Simulation summary

## SiH₂Br₂* → SiH₂Br* + Br* on the Si/Ti-terminated C54-TiSi₂(131) surface (lattice parameters a < b < c)
rev-vdW-DF2 results
remark: this method missed its lab check; it probably has a faster way to split
energy of the transition state relative to the gas-phase reactant: -1.91 eV

## reaction Mo(CH2CHCH2)Cp(CO)2* → Mo(CH2CCH2)Cp(CO)2* + H* on Mo(321) precovered with 6.6 CO per nm², periodic surface cell of 1.67 square nanometres
r2SCAN+rVV10//rev-vdW-DF2 results
remark: the same calculation in rev-vdW-DF2 missed its lab check on clean surfaces' barriers; the barrier may be far too high, as the path may not begin at the reactant's lowest pose; any barrier to entering the layer is left out
energy of the transition state relative to the gas-phase reactant: -3.38 eV

## reaction H2* → 2 H* on Ru(0001) precovered with 1.3 cymene per nm², 1.59 nm² cell, cymene: p-cymene
rev-vdW-DF2 results
remark: this method missed its lab check on clean surfaces' barriers; any barrier to entering the layer is left out; the top lies below the separated reactants or products
energy of the transition state relative to the gas-phase reactant: -0.46 eV

## surface reaction HCOOH* → HCOO* + H* over Rh(211) in the presence of 1.7 adsorbed acac groups per nm², 1.78 nm² cell, acac: acetylacetonate
rev-vdW-DF2 results
remark: this method missed its lab check on clean surfaces' barriers; any barrier to entering the layer is left out
energy of the transition state relative to the gas-phase reactant: -0.65 eV

## surface step SiH₃N(CH₃)₂(ads) → N(CH₃)₂(ads) + SiH₃(ads) on Co/Si-terminated CoSi(100) with a preadsorbed CO coverage of 3.4 nm⁻², periodic surface cell of 1.17 square nanometres
r2SCAN+rVV10//rev-vdW-DF2 results
remark: the same calculation in rev-vdW-DF2 missed its lab check on clean surfaces' barriers; the energy of spin polarization is rev-vdW-DF2's; only an estimate, as no saddle converged; the slab's lower magnetic state isn't used
energy of the transition state relative to the gas-phase reactant: -1.24 eV

## reaction Ir(C2H4)2(Cp)* → Ir(cyclo[CCHCHCHCH])(C2H4)2* + H* on Ir(111) precovered with 1.2 (Cp) per nm², periodic surface cell of 1.61 square nanometres
RPBE//rev-vdW-DF2 results
remark: any barrier to entering the layer is left out
energy of the transition state relative to the gas-phase reactant: 1.02 eV

## the reaction AlH3(N(CH3)3)* → AlH3* + N(CH3)3* on Al-terminated Al3Ta(110) precovered with 7.2 CH3 per nm², 1.4 nm² cell
optB88-vdW//rev-vdW-DF2 results
remark: the same calculation in rev-vdW-DF2 missed its lab check on clean surfaces' barriers; the layer rearranges into a lower form than its reference; only an estimate, as no saddle converged
energy of the transition state relative to the gas-phase reactant: -0.03 eV
energy of the transition state less that on the clean surface, both relative to the gas: 0.95 eV

## the reaction Al(CH3)3* → Al(CH3)2* + CH3* on Al-terminated RuAl(100) precovered with 14.9 F per nm², 1.07 nm² cell
RPBE//rev-vdW-DF2 results
remark: the surface itself rearranges; any barrier to entering the layer is left out
energy of the transition state relative to the gas-phase reactant: 0.92 eV